Computed values

According to optB88-vdW//rev-vdW-DF2, the reaction Mo(N(CH3)2)2* + O* → Mo(CH3NCH2)(N(CH3)2)* + OH* on Mo(111) (remark: the same calculation in rev-vdW-DF2 missed its lab check) has an activation barrier from the separately adsorbed reactants of 0.95 eV.

At the rev-vdW-DF2 level, the reaction Ru(dmpd)2* + H* → Ru(dmpd)* + Hdmpd* on Ru(10-15) (Hdmpd: 2,4-dimethyl-1,3-pentadiene, dmpd: 2,4-dimethylpentadienyl) (remark: this method missed its lab check; only an estimate, as no saddle converged) shows an activation barrier from the separately adsorbed reactants of 1.63 eV.